Simulation summary

| compound | symmetry | system | functional | remark | result |
|---|---|---|---|---|---|
| Y5AgCu2 | #140 | neutral native Cu interstitial, calculated in a cell of 32 atoms | PBEsol | - | N(E) within ~0.4 eV of E_F 1.113 states/eV per atom |
| TaNb5Ga2N2 | #38 | - | r²SCAN+SOC | - | N(E) within ~0.4 eV of E_F 0.431 states/eV per atom |
| V3Pd5 | #65 | - | HSE06 | - | N(E) within ~0.4 eV of E_F 0.709 states/eV per atom |
| Sr3Mg3Ga8 | C2/m | neutral Sr vacancy (site 1 of 2), 28-atom cell | MS-B86bl | - | N(E) within ~0.4 eV of E_F 0.317 states/eV per atom |
| PtCoO2 | R-3m | Cd substituting for Co, 1 in 7 | r²SCAN+rVV10 | doubtful | N(E) within ~0.4 eV of E_F 0.365 states/eV per atom |
| TiCrC | #160 | - | PBEsol | - | N(E) within ~0.4 eV of E_F 0.853 states/eV per atom |
| A15 Ti3Au | - | Zr replacing Au, 12.5% Zr doping | TASK | - | N(E) within ~0.4 eV of E_F 1.032 states/eV per atom |
| YSc2Zn | #99 | - | PBEsol | - | N(E) within ~0.4 eV of E_F 1.363 states/eV per atom |
| TiTe | Pnma | P substituting for Te, 1 in 16 | PBEsol | - | N(E) within ~0.4 eV of E_F 0.746 states/eV per atom |
| La6RhZn2 | P-62m | - | r²SCAN+SOC | - | N(E) within ~0.4 eV of E_F 1.197 states/eV per atom |
| CaPtZnAl2 | #107 | Au replacing Zn, 1 of 9 replaced | HISS | - | N(E) within ~0.4 eV of E_F 0.406 states/eV per atom |
| Zr3CrSe6 | R-3 | Hf substituting for Zr (site 2 of 2), 1 in 9 | PBEsol | - | N(E) within ~0.4 eV of E_F 0.443 states/eV per atom; spin polarization ratio near the Fermi energy 5.65 %; M_tot per cell 8.405 Bohr magnetons; maximum local spin moment 2.644 Bohr magnetons |
| Ta5MoMn2Ga4C4 | #156 | mid pair | PBEsol | - | N(E) within ~0.4 eV of E_F 0.496 states/eV per atom; spin polarization ratio near the Fermi energy -5.31 %; M_tot per cell 4.593 Bohr magnetons; maximum local spin moment 1.168 Bohr magnetons |
| Ag3Cu2 | #166 | - | r²SCAN | - | N(E) within ~0.4 eV of E_F 0.273 states/eV per atom |
| NbSi | #198 | neutral H in an interstitial position, calculated in a cell of 32 atoms | HSE06 | - | N(E) within ~0.4 eV of E_F 0.304 states/eV per atom |
| NbCr | Pm-3m | - | r²SCAN+rVV10 | - | N(E) within ~0.4 eV of E_F 1.014 states/eV per atom |